Crystal  Symmetry  Case  Method  Remark  Result
MgO  Fm-3m  Sc on Mg's site, charge 0, spin 1/2, about D4h symmetry, nucleus: O with 6 Mg at 2.10 to 2.11 Å, 3.64 Å from the atom with the most spin, mean of 8 alike  PBEsol on HSE06 geometries  not a gapped ground state in this method  ¹⁷O isotropic hyperfine coupling constant -17.1 MHz; ¹⁷O anisotropic HFCC A_aniso (A∥ = A_iso + 2A_aniso) -0.12 MHz; ¹⁷O quadrupole coupling constant 0.10 MHz; N↑ − N↓ in the atom's Voronoi cell 0.004 electrons
amorphous InGaZnO_x (In/Ga/Zn molar ratio 1/1/2)  -  Ga atom (bonded to 4 O at 1.85 to 1.87 Å), defect-free, quenched sample 7  LAK on r2SCAN geometries  such values missed their lab check; a learned potential made the glass  ⁷¹Ga QCC (C_Q) -6.3 MHz
alpha-quartz SiO2  P3221  substitutional sulfur on the oxygen site neighboring a fluorine interstitial (S_O–F_i), charge +1, C1 symmetry, atom: the defect's F, with 1 S, 7 O and 4 Si as neighbours  PBEsol at r2SCAN's lattice  -  largest wavenumber from the one-atom partial Hessian (rest of the lattice frozen) 637 1/cm
amorphous InGaZnO_x (In/Ga/Zn molar ratio 3/2/1)  -  O atom (bonded to 1 In and 2 Ga; 2.66 Å from the defect) at an O vacancy holding one H (charge +1; as H on metal; the missing O was bonded to 1 In, 1 Ga and 2 Zn; nearest metals In at 2.0 Å, Zn at 2.1 Å, Zn at 2.3 Å, Ga at 2.5 Å and In at 3.6 Å)  DFT (r2SCAN)  such values missed their lab check; a learned potential made the glass; includes a lasting rearrangement of the glass; the sign means little, as η is near 1  ¹⁷O quadrupole coupling constant (C_Q) 4.91 MHz; EFG asymmetry parameter η 0.98
hexagonal BN  -  substitutional carbon on the boron site neighboring substitutional silicon on the boron site (C_B–Si_B), at the measured lattice, charge 0, atom: Si with 3 N at 1.75 to 1.82 Å, part of the defect  r2SCAN ΔSCF  such values missed their lab check; the frozen core may make Si's shifts 10 to 20% too large  initial-state Si 2p binding-energy shift with respect to the Si_B defect with charge +1 -3.06 eV
an adlayer of CH3C on Al/Ru-terminated RuAl(110)  -  1.01 nm² cell  rev-vdW-DF2  not checked against measurements  E_f per adsorbate at 1.0 nm⁻² (average, referenced to CH4(g) and H2(g)) 0.97 eV; E_f per adsorbate at 2.0 nm⁻² (average, referenced to CH4(g) and H2(g)) 0.96 eV; E_f per adsorbate at 3.9 nm⁻² (average, referenced to CH4(g) and H2(g)) 1.05 eV; E_f per adsorbate at 5.9 nm⁻² (average, referenced to CH4(g) and H2(g)) 1.23 eV; E_f per adsorbate at 6.9 nm⁻² (average, referenced to CH4(g) and H2(g)) 1.30 eV; E_f per adsorbate at 7.9 nm⁻² (average, referenced to CH4(g) and H2(g)) 1.35 eV
polar orthorhombic (Pca21) ZrO2 with Er on 6.25% of the cation sites and compensating vacancies on 1.56% of the O sites  -  (001) film at 0% biaxial strain, one quasi-random Zr30Er2O63 cell, uniform polarization reversal with the polar and spacer layers swapping roles  DFT (LDA)  not checked against measurements  polarization switching barrier 31.5 meV per formula unit; ΔE(reversed − initial), same dopant site occupancy 16.6 meV per formula unit; half the switched polarization along c 50.3 μC/cm2
self-standing TiO2(001) film of 6 cationic layers derived from the bulk brookite structure  -  indexed on a 9.2 × 5.4 × 5.1 Å cell, with 1 × (O replaced by 2 Cl) on each face per 50 Å² cell  r2SCAN+rVV10  not checked against measurements; the k-mesh can miss a band edge  depth of the bulk conduction band minimum below the mean vacuum level of the two faces 5.81 eV
NH2/NH-terminated β-Si3N4(0001) (6.0 NH2/nm², 6.0 NH/nm²)  -  etch step (*N)2(*NH)Si(OH) + H2O(g) + NH3(g) → (*N)2Si(OH)2···*NH2 + NH3(g) (H2O adding across the Si-N back bond (to *NH), with NH3 as the proton's relay), 1.50 nm² cell  HSE06-D3(BJ)//r2SCAN+rVV10 with a ωB97M-V cluster correction  not checked against measurements; a better way to the gas may need less  energy required to desorb the volatile reaction product 0.44 eV
clean Ag(111) single-crystal surface  -  ordered monolayer of the alkyne C8H6 (R-C≡CH → RCC* + ½ H2, R = phenyl)  r2SCAN+rVV10 on rev-vdW-DF2 geometries  this kind of calculation missed its lab check  surface density that minimises the energy per adsorbed molecule (3.47, 3.97 and 4.63 compared) 4.63 molecules/nm²
TiB2  P6/mmm  Rh migration by the interstitial mechanism  optB86b-vdW on r2SCAN geometries  not checked against measurements; may not be converged with the cell's size  solution energy at the highest saddle point, relative to bulk Rh 10.24 eV
the gas-phase protolysis Al(C2H5)2(NH2) + NH3 → Al(C2H5)(NH2)2 + C2H6  -  -  PBE0-D3(BJ)//ωB97X-D3(BJ)  -  ΔH of reaction at 298 K -94.1 kJ/mol
hydroxylated monoclinic HfO2(-111), with 2.3 terminal OH and 2.3 bridging OH per nm²  -  Si atom (in C2H6ClSi; bonded to 2 C and Cl, and to O of the surface) of reacted SiMe2Cl2 (split into C2H6ClSi (on Hf and O) and Cl (on Hf)), coverage 0.76 per nm²  PBEsol ΔSCF on r2SCAN+rVV10 geometries  not checked against measurements; other products may be lower  core-level Si 2p3/2 binding-energy shift (relative to Si bonded to 2 C and 2 Cl in gaseous SiMe2Cl2) -1.44 eV
ZrSiO4  I41/amd  vacancy of O, net spin 1 μB at charge -1 and 0 μB at charge -2, in a metastable form at charge -1  HISS  the spin is unsure; this method missed its lab check  double acceptor level (-/2-) above Ev 6.73 eV; double acceptor level (-/2-) below Ec 0.69 eV
zincblende AlAs  -  substitutional nitrogen on the arsenic site (N_As), neutral  PBEsol (partly with r2SCAN force constants) + T-matrix  not checked against measurements  ν_res, lowest resonant scattering frequency of phonons, sharp or broad, from phase shifts 4.0 THz
W((CH3)3CN)2(N(CH3)2)2/SiH2Cl2 thermal ALD process for WSi2 on the Si-terminated (112) surface of tetragonal WSi2  -  doses: 10 Pa for 2 s then 100 Pa for 10 s, with 5 s purges  a mean-field microkinetic model on optB88-vdW//rev-vdW-DF2 (worse than guessing on published processes)  this model missed its lab check; growth from the precursor alone may be false; the model has no sink for the precursor's carbon, so any that stays limits growth; some by-products' volatility is assumed; saturation is unsure, as dense layers rebuild the surface; no growth of WSi2, with solid Si3N4 favoured; that may be false, as this functional puts deposition too far uphill  net Si GPC at 400 °C 0.00 atoms/nm²; net W GPC at 400 °C 0.00 atoms/nm²
Zn substituting for Si near the a-SiO2/a-InGaZnO4 interface  -  1.1 Å into the amorphous SiO2 from interface 1, at a site bonded to 4 O  hybrid DFT (HSE06)  one site in one model; a metastable level; includes a wider rearrangement of the stack; not converged with the cell's size; this method missed its lab check; includes rebonding  vertical CTL (-1 → -2) referenced to the VBM of a-InGaZnO4 2.85 eV; structural relaxation energy after vertical charging, q = -1 to q = -2 1.61 eV; mass-weighted structural difference between the equilibrium geometries in charge states -1 and -2 6.6 amu^½ Å
single Sc dopant replacing a host atom 1.4 Å under the Mo(100) surface  -  -  rev-vdW-DF2  this method missed its lab check on pure metals  Sc_Mo defect formation energy with chemical potentials from solid Sc and solid Mo 0.19 eV; E_seg (vs. equivalent site 4.6 Å deep, negative when this site is preferred) -0.13 eV
ordered Hf0.5Zr0.5O2  P-1  aluminum interstitial (Al_i), an ordered alloy  G0W0@r2SCAN + r2SCAN relaxation energies  a lower state may be missing; a charge may not be stable; the host's gap may be too narrow; a doubtful quasiparticle; not converged with the cell's size; not checked against measurements  donor level (+/0) above Ev 5.23 eV
polar o-Hf0.75Zr0.25O2 with 3.12% of the cations replaced by Ti  -  stress-free, one quasi-random Hf23Zr8TiO64 cell, uniform polarization reversal with the polar and spacer layers swapping roles  DFT (r2SCAN)  not checked against measurements; another path to the same state is lower  polarization switching barrier 56.2 meV per formula unit
Ru_Ni defect at the Σ9 (221)[1-10] symmetric tilt GB in CsCl-type NiAl  -  1.35 solute atoms per nm²  r2SCAN + Landauer transport  this method missed its lab check on pure metals' clean boundaries; a lower structure may exist; the solute hardly binds there; the solute's site lies off the boundary plane; may not be converged  increase in resistance-area product over the clean boundary -0.020 fΩ m²; RA 1.10 fΩ m²; R̄ 53.7 %; Landauer G/A 0.4905 ×10¹⁵ S/m²
Al2Cu  I4/mcm  C16 structure, in tension along [001], other stresses relaxed  RPBE  -  true stress σ at a tensile strain of 11.2% 7.42 GPa; true stress σ at a tensile strain of 11.9% 7.33 GPa; true stress σ at a tensile strain of 12.5% 7.03 GPa
Si(100)-(2×1), with one H on each dimer atom  -  band of the twist of CH2 bonded to two C (mixed with the twist of CH2 bonded to C and Si; one mode per cell) at the reacting site after the step Si-H* + Si(nPr)Cl3 → Si-Si(nPr)Cl2* + HCl, 1.2 nm² cell  r2SCAN+rVV10  not checked against measurements; the product may have lower forms  per-cell infrared absorption intensity for light polarized normal to the surface 0.3 km/mol
the aqueous cleavage of the Si-O bond of SiF3-OSiH3 (a cluster model of SiO2) by acid hydrolysis with H3O⁺  -  4 further explicit waters, etchant at 1 mol/L, associative path  DLPNO-CCSD(T)/CBS//B3LYP-D4 plus ωB97M-V/SMD solvation  this method missed its lab check; probably too high, as the hydronium must stay beside the bond  ΔG of the reactant complex vs. separated reactants (25 °C) 31.8 kJ/mol; Gibbs free energy of the first transition state (Si-O bond formation) relative to the separated reactants at 25 °C 50.1 kJ/mol; Gibbs energy change from the separated reactants to the first intermediate (adduct) at 25 °C 44.7 kJ/mol; ΔG(separated reactants → TS2) at 25 °C with 2 H transfers in TS2 66.9 kJ/mol; Gibbs energy ΔG of the 2nd intermediate (addition complex) relative to the infinitely separated reactants at 25 °C 53.6 kJ/mol; Gibbs free energy change from the isolated reactants to transition state 3 (silicon–oxygen bond scission) at 25 °C 56.0 kJ/mol
uncovered (111) face of iridium  -  band of the antisymmetric C-H stretch of CH3 bonded to C (one mode per cell) at the reacting site after the step Pt(MeCp)Me3 → Pt(MeCp)Me2* + Me*, 1.0 nm² cell  rev-vdW-DF2  such values missed their lab check in r2SCAN+rVV10; other bonds also changed, which the equation doesn't show; the product may have lower forms  harm. freq. 3021 1/cm
amorphous InGaZnO_x (In/Ga/Zn molar ratio 2/3/1)  -  Zn atom (bonded to 4 O; 3.71 Å from the defect) at an O vacancy with one H 2.0 Å away (charge -1; as H on metal; the missing O was bonded to 1 In and 2 Ga; the metals nearest to the vacant site are In at 1.5 Å, Ga at 2.0 Å, Ga at 2.6 Å, Zn at 3.3 Å and Ga at 3.4 Å)  HSE06 on r2SCAN geometries  such values missed their lab check; a learned potential made the glass; it may ionize in a larger cell; metals trap two of the electrons, and in HSE06 such forms are almost never as stable as charge +1  ⁶⁷Zn quadrupole coupling constant (C_Q) 19.5 MHz
amorphous Ga-Zn oxide (Ga:Zn = 5:1)  -  O atom (bonded to 3 Ga; 3.72 Å from the defect) at an O vacancy holding one H (charge +1; as H on metal; the missing O was bonded to 3 Ga and 1 Zn; nearest metals Ga at 1.7 Å, Ga at 2.1 Å, Ga at 2.3 Å, Zn at 2.8 Å and Ga at 3.5 Å)  DFT (r2SCAN)  such values missed their lab check; a learned potential made the glass; the sign means little, as η is near 1  ¹⁷O quadrupole coupling constant (C_Q) -4.54 MHz; EFG asymmetry parameter η 1
gas-phase addition reaction of WO2Cl2 with SiH2Cl2 giving WO(SiH2ClO)Cl3  -  -  ωB97M-V//ωB97X-D3(BJ)  not checked against measurements  Gibbs free energy of the products relative to the reactants at 100 °C and 1 bar 5.6 kJ/mol; Gibbs free energy of the products relative to the reactants at 200 °C and 1 bar 24.2 kJ/mol
adsorption system BHOC(CH3)(CHC(CH3)(O)) on platinum (111)  -  -  optB88-vdW//rev-vdW-DF2  the same calculation in rev-vdW-DF2 missed its lab check  E_f (vs. BH3(g), H2O(g), CH4(g), H2(g)) 1.94 eV
wurtzite GaN  P63mc  Sc on Ga's site next to a vacancy of Ga, charge -1, spin 1, about Cs symmetry, nucleus: N with 3 Ga at 1.92 to 1.93 Å, with the most spin, mean of 2 alike  hybrid DFT (HSE06)  -  nitrogen-14 hyperfine interaction tensor eigenvalue closest to zero -0.46 MHz; nitrogen-14 hyperfine interaction tensor eigenvalue with the middle absolute value -0.62 MHz; largest-magnitude principal value of the ¹⁴N hyperfine tensor 57.2 MHz; part of the ¹⁴N hyperfine constant a_iso due to core-electron spin polarization -19.6 MHz
m-ZrO2  -  substitutional chlorine on the oxygen site neighboring substitutional hafnium on the zirconium site (Cl_O–Hf_Zr), charge 0, spin 1/2, on the O site with 3 Zr at a mean 2.09 Å, about C1 symmetry, nucleus: O with 4 Zr at 2.10 to 2.30 Å, 2.1 Å from the atom with the most spin  r2SCAN on HSE06 geometries  -  ¹⁷O quadrupole coupling constant -0.38 MHz; N↑ − N↓ in the atom's Voronoi cell 0.067 electrons
wurtzite ZnO  -  substitutional copper on the zinc site neighboring a missing oxygen atom (Cu_Zn–v_O), net spin 1 μB at charge +2 and 0 μB at charge +1  HISS  this method missed its lab check  double donor level (2+/+) above Ev 2.07 eV; double donor level (2+/+) below Ec 1.39 eV